Calculated properties

According to DFT-LDA, alpha-SnSe in Pnma ([100] axis strained uniaxially by -1.6%) (remark: without LO-TO splitting) has a highest Γ-point phonon frequency of 188 cm^-1.